{"formula": "Y6CoBi2", "sg": "P-62m", "xc": "r2SCAN+rVV10", "ρλ product along the least favorable axis [×10⁻¹⁶ Ω m²]": 70.2, "current spin polarization [%]": 44}
{"formula": "orthorhombic Ag3Zn2", "sg": "Fdd2", "xc": "r2SCAN meta-GGA", "Re(ε) at 633 nm": -16, "ε_2 at 633 nm": 21}
{"formula": "trigonal CuScSe2", "sg": "P3m1", "xc": "r2SCAN meta-GGA", "electron eff. mass (ab plane) [m_0]": 0.77, "electron effective mass along c [m_0]": 1.1}
{"formula": "monoclinic Ra2OAtF", "sg": "C2/m", "xc": "r2SCAN+rVV10 shifted to the HSE06 gap", "long-wavelength index of refraction": 1.90, "optical permittivity ε_opt": 3.62, "index of refraction at 589 nm": 1.95, "Δn(λ → ∞)": 0.034, "refractive-index anisotropy at 589 nm": 0.042, "constringence": 25}